Calculations on BuSH adsorbed on bare Ge(100), with buckled dimers (p(2×2)) (coverage 0.78 per nm², intact) with HSE06-D3//r2SCAN+rVV10 (remark: the same calculation in r2SCAN+rVV10 missed its lab check) yield a ΔE_ads (negative means binding) of -1.43 eV.
With HSE06 on r2SCAN geometries, we obtain for an O atom (bonded to 1 Ga and 3 Zn; 2.78 Å from the defect) at interstitial H (charge -1; as H on metal; nearest metals Zn at 1.7 Å, In at 2.0 Å, In at 2.6 Å, Zn at 3.0 Å and Ga at 3.1 Å) in amorphous indium gallium zinc oxide with an atomic ratio of In:Ga:Zn = 1:2:1 (remark: such values missed their lab check; a learned potential made the glass; usually not the lowest form at this charge; the sign means little, as η is near 1) a ¹⁷O quadrupole coupling constant (C_Q) of 1.93 MHz.
Calculations on an O atom (neighbours Ga at 1.81 Å (which has 4 O), Zn at 1.92 Å (4 O), In at 2.11 Å (5 O); 2.8 Å from the defect) at an O vacancy (charge 0; the missing O was bonded to 2 In, 1 Ga and 1 Zn; nearest metals Ga at 1.8 Å, In at 2.1 Å, In at 2.1 Å, Zn at 2.5 Å and Ga at 3.5 Å) in amorphous indium gallium zinc oxide with an atomic ratio of In:Ga:Zn = 5:1:3 (1 eV broadening, energy scale calibrated to ZnO's measured peak) with LAK with a full core hole on r2SCAN geometries (remark: not checked against measurements; a learned potential made the glass) yield an O K-edge absorption cross section at the 1st of 3 peaks of 0.64 Mb, a cross section at the 2nd of 3 maxima in the O K-edge NEXAFS of 0.69 Mb and an O K-edge XANES peak cross-section (peak 3 of 3) of 1.04 Mb.
With LAK on r2SCAN geometries, we obtain for an O atom (neighbours Ga at 1.86 Å (which has 3 O), Ga at 1.89 Å (4 O), In at 2.20 Å (6 O); 3.07 Å from the defect) at an O vacancy (charge +1; the missing O was bonded to 4 Ga; nearest metals Ga at 1.9 Å, Ga at 2.3 Å, Ga at 2.3 Å, Ga at 2.4 Å and Ga at 3.2 Å) in a-In-Ga-O (cation ratio In:Ga = 1:2) (remark: not checked against measurements; a learned potential made the glass; this form is never the stable one in HSE06) a ¹⁷O isotropic hyperfine coupling constant of -34.4 MHz, a smallest-magnitude principal value of the ¹⁷O hyperfine tensor of -22.0 MHz, a ¹⁷O HFC tensor principal value of intermediate magnitude of -22.4 MHz and a principal ¹⁷O hyperfine coupling constant of largest magnitude of -58.7 MHz.
With transition-state theory on ωB97M-V//r2SCAN+rVV10, we obtain for the reaction O-[C4H12NSi]* + Zr(NMe2)4 → O-Zr(NMe2)3* + [C4H12NSi]NMe2 (Zr(NMe2)4 = tetrakis(dimethylamido)zirconium) at a full inhibitor layer of bis(dimethylamino)dimethylsilane (bound by SiMe2(NMe2)2 + H* → SiC4H12N* + C2H7N; 2.1 per nm²) on a-SiO2 (4.1 OH/nm²) (1.45 nm² cell, gas at 10 Pa) (remark: not checked against measurements; an unconfirmed saddle; one patch of a glass that a learned potential made; the slab has a lower form; with estimated vibrations) a log10 of the site-normalised net rate (s⁻¹) at 150 °C, parallel reactions not considered of -16.8, a log10 of the site-normalised net rate (s⁻¹) at 250 °C, parallel reactions not considered of -14.6 and a log10 of the site-normalised net rate (s⁻¹) at 350 °C, parallel reactions not considered of -13.0.
With r2SCAN+rVV10, we obtain for a loss peak (mostly the antisymmetric N-H stretch of NH2 bonded to Si) in the infrared difference spectrum (after less before, reacting groups only, field normal to the surface, 20 cm-1 line width) of the step N-H* + MoO2Cl2 → N-MoO2Cl* + HCl on Si(100)-2×1 saturated with one NH2 and one H per dimer (NH2 groups aligned on one side of the row) (1.2 nm² cell) (remark: not checked against measurements; this method's intensities are noisy on Si and Ge, and weak ones by twofold or more; the product may have lower forms) an infrared (IR) absorption intensity lost per simulation cell, as for one line of the same height of 2.1 km/mol.
With HSE06 on r2SCAN+rVV10 geometries, we obtain for zinc blende AlN with Dy on 4.17% of the cation sites (stress-free, one quasi-random Al46Dy2N48 cell) (remark: this method missed its lab check; 4f levels left out) a calculated VBM–CBM gap (counting any defect levels) of 4.35 eV.
Calculations on CH2C(C)C(C)CH on the (10-11) surface of ruthenium with r2SCAN+rVV10//rev-vdW-DF2 (remark: the same calculation in rev-vdW-DF2 missed its lab check) yield a formation energy w.r.t. CH4(g) + H2(g) of 6.11 eV.
With LDA, we obtain for Hf0.5Zr0.5O2 (Pca2₁) ((101) film at +2% biaxial strain, one quasi-random Hf16Zr16O64 cell) (remark: not checked against measurements) a unit-cell dimension a of 5.203 Å, a b-axis length of 5.097 Å and a lattice parameter c of 5.024 Å.
Calculations on the reaction MoHCp2* → MoH(Cp)* + (Cp)* on Si-terminated Mo3Si(110) with optB88-vdW//rev-vdW-DF2 (remark: this method puts whole depositions too far uphill) yield a ΔE of reaction with adsorbates at infinite separation of -1.14 eV.
With r2SCAN+rVV10, we obtain for the etch step *Hf + *OH + HF(g) → *Hf-F + H2O(g) (HF turning OH into H2O) on amorphous HfO2 with 6.7 OH per nm² (1.19 nm² cell) (remark: one patch of a glass that a learned potential made; other bonds change too) a length of the newly formed Hf-F bond in the product of 1.97 Å.
With r2SCAN+rVV10, we obtain for Sb(SiMe3)3 adsorbed on bare Cu(111) (coverage 0.67 per nm², intact) (remark: this method missed its lab check) a ΔE_ads (negative means binding) of -2.16 eV.
Calculations on the reaction Si3H8(g) → SiH(SiH3)2* + H* (dissociative adsorption) at the two atoms of one dimer (bare Ge and bare Ge) on otherwise H-passivated Si(001)-2×1 surface (2.36 nm² cell) with ωB97M-V//r2SCAN+rVV10 (remark: r2SCAN+rVV10 missed its lab check on barriers) yield an Ea (relative to the adsorbed state) of 0.66 eV, a transition-state energy relative to the separated reactants of 0.00 eV, a reverse barrier of 2.30 eV and a ΔE‡_overall, largest rise from any state to a subsequent one of 0.66 eV.
With RPBE//rev-vdW-DF2, we obtain for the reaction dmap* + O* → CH3N(CH2)CH2CH(CH3)O* + OH* on Ni(111) (dmap: 1-dimethylamino-2-propoxide) (remark: not checked against measurements) a ΔE of reaction with adsorbates at infinite separation of 0.46 eV.
Calculations on an O atom (bonded to 2 In and 1 Ga; 3.08 Å from the defect) at an O vacancy (charge +2; the missing O was bonded to 4 In; nearest metals In at 2.0 Å, In at 2.3 Å, In at 2.4 Å, In at 2.4 Å and Ga at 3.3 Å) in amorphous indium gallium zinc oxide with an atomic ratio of In:Ga:Zn = 3:1:2 with r2SCAN (remark: not checked against measurements; a learned potential made the glass; includes a lasting rearrangement of the glass; without the cell's charged background, about 0.2 eV higher per unit of positive charge; with the core hole its sign may differ) yield an O 1s binding energy shift in the initial-state approximation, relative to the O mean in the pristine film of 0.13 eV and an O 1s binding energy shift in the initial-state approximation, relative to the same atom without the defect of 0.04 eV.
Calculations on the reaction La-O + HF → La-F + H-O of one molecule with one La-O bond in non-crystalline LaAlO3 (at one 2.79 Å bond picked for a low transition state, with the attacked La bonded to 6 O, and the leaving O to 4 La at angles of 87°, 127° and 130° to the bond) with r2SCAN+rVV10 (remark: this method missed its lab check on reaction energies; a learned potential made the glass; other bonds change too; the search is unsure in glasses with a metal; the molecule falls apart with no barrier; the attacked bond doesn't fully break) yield an energy of reaction from the separated gas molecule and glass, negative when energetically favored of -2.11 eV.
With r2SCAN, we obtain for P substituting for Si at the Σ9 (221)[1-10] symmetric tilt grain boundary in fluorite CoSi2 (substituting on the most open Si site, one solute atom per 1.27 nm²) (remark: not checked against measurements) a ΔE_seg from a substitutional site in bulk CoSi2 (negative = attractive) of 0.13 eV.
With B2GP-PLYP-D3(BJ)//ωB97X-D3(BJ), we obtain for the gas-phase dissociative ionization e⁻ + PF2Br → PFBr⁺ + F + 2 e⁻ (remark: not checked against measurements) a minimum energy thermochemically required for the reaction at 0 K of 13.75 eV.
Calculations on H_i near the a-HfO2/a-InGaZnO4 interface (5.8 Å into the amorphous InGaZnO4 from interface 2, bonded to 1 O at charge +1, bonded to 1 O at charge -1) with HSE06 (remark: one site in one model; the H stays a proton, with its electrons on the stack's own atoms) yield a total spin moment in charge state -1 of 0.00 μB, a nearest-neighbour distance of the H atom (H–O), q = -1 of 0.977 Å and an intrinsic atomic orbital (IAO) partial charge of H in charge state -1 of 0.31 e.
With rev-vdW-DF2, we obtain for the bond scission of adsorbed AlHCl that gives AlCl* and H* on molybdenum (110) an Al-H separation at the saddle point for the dissociating bond of 2.20 Å, an imaginary frequency of the transition state (magnitude, rigid slab) of 455 1/cm, a total net Bader charge of the adsorbed species in the TS geometry of 0.00 e and a ΔE_ZPE‡ for the forward reaction of -0.06 eV.
Calculations on bulk solid Mg(C7H17N)(C5H5)2 (C7H17N structure in SMILES: CC(C)C(N)C(C)C) (molecular crystal, space group C2/c, 4 formula units per primitive cell) with rev-vdW-DF2 yield a mean bond length ⟨d(Mg–C)⟩ of 2.435 Å, a mean bond length ⟨d(Mg–N)⟩ of 2.125 Å, a shortest intermolecular C···H distance of 2.29 Å, a shortest intermolecular hydrogen–hydrogen contact distance of 2.16 Å, a shortest intermolecular N···C distance of 3.26 Å and a shortest intermolecular Mg···C distance of 3.83 Å.
Calculations on the gas-phase reaction Co(CO)2(NO)(CNMe) → Co(CO)(NO)(CNMe) + CO (CNMe: methyl isocyanide) with PBE0-D3(BJ) (remark: this method missed its lab check; the functionals disagree widely) yield a bond dissociation enthalpy at 298 K of 139.7 kJ mol⁻¹ and a ΔS_rxn at 298 K and 1 bar of 163 J/(mol K).
With r2SCAN+rVV10, we obtain for the reaction Ru(tmm)(CO)3 → Ru(tmm)(CO)2* + CO (Ru(tmm)(CO)3 = tricarbonyl(trimethylenemethane)ruthenium) at a full inhibitor layer of trichloro(propyl)silane (bound by Si(nPr)Cl3 + H* → SiC3H7Cl2* + HCl; 2.6 per nm²), less one molecule per cell, on amorphous Si3N4, surface groups: 4.3 NH2/nm² + 4.3 NH/nm² (1.16 nm² cell) (remark: not checked against measurements; an unconfirmed saddle; its edge-sharing tetrahedra may be unusually reactive; one patch of a glass that a learned potential made; the slab has a lower form) a transition-state energy relative to the separated reactants of 1.56 eV, an activation energy Ea referenced to the adsorbed state of 2.08 eV and an increase in TS energy caused by the inhibitor, relative to the uninhibited surface, each at its best site of 0.64 eV.
Calculations on the reaction In* + 3 F* + Sn(acac)2(g) → In vacancy + InF2(acac)(g) + SnF(acac)(g) at a top In atom (originally bonded to 6 F) on InF3 (01-12) (1.17 nm² cell) with RPBE//r2SCAN+rVV10 (remark: r2SCAN+rVV10 missed its lab check on which materials etch) yield an overall reaction energy per removed atom of 2.14 eV.
Calculations on a supported Ti_4 cluster on bare GaN(10-10) with r2SCAN+rVV10 (remark: this method missed its lab check; reactions weren't searched for, so a lower one may exist) yield a ΔE (surface-bond-breaking vs lowest-energy intact configuration) of -3.68 eV.
Calculations on As on B's site in cubic BAs (space group F-43m) (charge 0, atom: As with 4 As at 2.40 to 2.43 Å, part of the defect) with PBEsol ΔSCF on r2SCAN geometries (remark: such values missed their lab check) yield a change in arsenic 3d binding energy from its perfect-crystal value of -0.28 eV.
Calculations on solid Ga(C13H20N2O2)Cl (C13H20N2O2 has SMILES CC([O-])=CC(C)=NCCCN=C(C)C=C(C)[O-]) (molecular crystal, space group P-1, 2 formula units per primitive cell) with r2SCAN-D4//rev-vdW-DF2 (remark: the same calculation in rev-vdW-DF2 missed its lab check on differences between like compounds) yield a static-lattice sublimation energy of 145.7 kJ mol⁻¹, a molar enthalpy of sublimation at T = 298 K, taken as the electronic sublimation energy minus 2RT of 140.8 kJ mol⁻¹ and a ΔE_disp (D4 part of the static sublimation energy) of 78.2 kJ mol⁻¹.
With HSE06, we obtain for nitrogen substituting for oxygen in amorphous indium zinc oxide with In:Zn = 1:2 (at an O site originally bonded to Zn at 1.88 Å, Zn at 1.92 Å, Zn at 1.94 Å, Zn at 2.12 Å) (remark: a learned potential made the glass; not checked against measurements, and a related check on crystals missed; a single hole may be bound too weakly; one site in one model) an effective U parameter (correlation energy) of 0.29 eV.
With r2SCAN+rVV10, we obtain for an antipolar Pbca Hf0.5Zr0.5O2 (100) slab in vacuum (5 cation layers) (indexed on a 10.0 × 5.2 × 5.1 Å cell, Hf and Zr in alternate planes, bare) (remark: this method missed its lab check) a Δd_1,2/d_bulk (cation layers counted from the higher-vacuum-level face) of -0.5 %, a Δd_2,3/d_bulk (cation layers counted from the higher-vacuum-level face) of -1.0 %, a Δd_3,4/d_bulk (cation layers counted from the higher-vacuum-level face) of 0.2 % and a Δd_4,5/d_bulk (cation layers counted from the higher-vacuum-level face) of -2.2 %.
With ωB97M-V//ωB97X-D3(BJ), we obtain for electron-impact cracking of NbF5(AsH3) gas to NbF4(AsH3)⁺ + F + 2e⁻ (remark: not checked against measurements) a minimum energy thermochemically required for the reaction at 0 K of 12.69 eV.
Calculations on the isolated neutral Mg–Au diatomic system (lowest electronic state found, positive if the Au end is positive) with scalar-relativistic r2SCAN yield a dipole moment μ at an interatomic distance of 0.6 Å of 1.06 D, a dipole moment μ at an interatomic distance of 0.7 Å of 0.85 D, a dipole moment μ at an interatomic distance of 0.8 Å of 1.88 D, a dipole moment μ at an interatomic distance of 0.9 Å of 2.10 D, a dipole moment μ at an interatomic distance of 1 Å of -0.84 D and a dipole moment μ at an interatomic distance of 1.1 Å of -0.48 D.
With ωB97M-V//ωB97X-D3(BJ), we obtain for the gas-phase dissociation Hf(NMe2)2(OEt)⁺ → Hf(NMe2)(OEt) + NMe2⁺ (remark: not checked against measurements; a ground state's spin is unsure; the ion is taken intact, though it has a lower isomer) a fragmentation energy at 0 K of 7.05 eV.